## Ru(0001), with a quarter layer of O in hcp hollows (2×2), surface Ru atom (bonded to O and 9 Ru, and to O of the adsorbate; 1.1 Å below the adsorbate-free surface's top heavy atom) beside intact adsorbed (3-aminopropyl)triethoxysilane, coverage 0.57 per nm²
PBEsol ΔSCF on r2SCAN+rVV10 geometries results
remark: its lab check passed, but had no case like this
core-level Ru 3d5/2 binding energy (from the Fermi level, calibrated to one measured line): 280.14 eV
core-level Ru 3d5/2 binding-energy shift (relative to the substrate's own line): 0.15 eV

## clean RuAl(110), surface Ru atom (bonded to 6 Al and 4 Ru, and to 2 C of the adsorbate; 0.2 Å above the adsorbate-free surface's top heavy atom) beside intact adsorbed CoCp2, areal coverage of 1.00 per square nanometer
RPBE ΔSCF on r2SCAN+rVV10 geometries results
remark: its lab check passed, but had no case like this; partly dissociated, with a bond stretched by over 18%; may be in another magnetic state; its calibration, in a metal, may not carry over; at best metastable, as a reacted form is lower
core-level Ru 3d5/2 binding energy (from the Fermi level, calibrated to one measured line): 279.03 eV

## α-cristobalite SiO2(101) with 4.9 single silanols per nm², Ru atom (in HORu; bonded to O, and to 2 O of the surface) of the adsorbed product of the step O-Ru(EtCp)* + H2O + H2O → O-Ru(OH)* + EtCpH + H2O (earlier: Ru(EtCp)(dmpd) binds at O-H and loses dmpd as Hdmpd; dmpd = 2,4-dimethylpentadienyl), coverage 0.61 per nm²
PBEsol ΔSCF on r2SCAN+rVV10 geometries results
remark: its lab check passed, but had no case like this; its calibration, in a metal, may not carry over; the product may have lower forms; less sure, as electrons probably drifted into a level that the hole pulls down; about the mean of a spin-split line; functionals disagree widely; less sure for a transition metal in a compound
core-level Ru 3d5/2 binding energy (from the vacuum level of the adsorbate-free surface, calibrated to one measured line): 288.38 eV